DFT results

r2SCAN predicts that CrK3H7 (space group Fmm2, #42) has a volume of 14 Å³/atom.

r2SCAN gives Sr2HgO2Br2 (space group C2/m) a volume of 24 Å³/atom.

r2SCAN predicts that PdCeSbH (space group P3m1, #156) has a volume of 19 Å³/atom.

r2SCAN+rVV10 predicts that CeLiIBr4 (space group C2/m, #12) has a volume of 35 Å³/atom.